{"formula": "SrLa3Ag2Zn2", "sg": "Cm", "xc": "HSE06", "volume [Å³/atom]": 29.0}